Computed values

Task: estimate the r2SCAN meta-GGA result for IrRu7 (space group Fm-3m).
Answer: enthalpy of formation 0.1 eV per atom